DFT results

ordered W0.5Mo0.5Se2 [Pmmn, #59], +1% biaxial strain in the (010) plane, other dimensions held by GFN1-xTB (tight binding) (remark: doubtful) => CBM effective mass 0.97 m₀
ordered Sn1.5Ge1.5N4 [R3, #146] by r2SCAN+rVV10 => calculated bandgap energy 1.06 eV